Calculated properties

When YbNi2P2 [I4/mmm] is calculated with HSE, the calculated energy band gap is 0.00 eV.